DFT results

## Im-3m Fe(110)/F-43m LiZnN(110)
r2SCAN+rVV10 results
closest atomic contact across the interface: 1.89 Å
interface dipole barrier: 2.60 eV

## I4/mmm Mn$_3$Ga(001)/I4/mmm BaO$_2$(001)
r2SCAN+rVV10 results
closest atomic contact across the interface: 2.08 Å
interface dipole barrier: -0.35 eV

## I4/m Ti5Se4(110) on P63/mmc InSe(0001)
r2SCAN+rVV10 results
closest atomic contact across the interface: 2.97 Å
interface dipole barrier: -0.55 eV

## Fd-3m LiZn(100)/Pbcm CaNb$_2$O$_4$(100)
r2SCAN+rVV10 results
closest atomic contact across the interface: 1.93 Å
interface dipole barrier: -0.35 eV

## Fm-3m TaC(100) on P-3m1 HfSe2(0001)
r2SCAN+rVV10 results
closest atomic contact across the interface: 2.84 Å
interface dipole barrier: -1.33 eV

## P-3m1 PtSe2(0001) on F-43m BAs(110)
r2SCAN+rVV10 results
closest atomic contact across the interface: 2.14 Å
interface dipole barrier: 0.00 eV

## Fm-3m La(110)/Cmc2$_1$ BaMgF$_4$(010)
r2SCAN+rVV10 results
closest atomic contact across the interface: 2.58 Å
interface dipole barrier: 0.82 eV

## Fm-3m CoSi$_2$(110)/Pbcn BiVO$_4$(010)
r2SCAN+rVV10 results
closest atomic contact across the interface: 1.71 Å
interface dipole barrier: -0.18 eV

## Pbcn Mo$_2$C(010)/P6$_3$22 BaAl$_2$O$_4$(0001)
r2SCAN+rVV10 results
closest atomic contact across the interface: 2.09 Å
interface dipole barrier: 1.15 eV

## P6$_3$/mmc Ti$_2$AlC(0001)/C2/m AlNbO$_4$(001)
r2SCAN+rVV10 results
closest atomic contact across the interface: 2.00 Å
interface dipole barrier: 1.13 eV

## P-3m1 Ta2C(0001) on Cmcm YBO3(100)
r2SCAN+rVV10 results
closest atomic contact across the interface: 2.20 Å
interface dipole barrier: 2.79 eV

## Fdd2 Y3Ge5(011) on Fm-3m CrN(100)
r2SCAN+rVV10 results
closest atomic contact across the interface: 1.96 Å
interface dipole barrier: 0.69 eV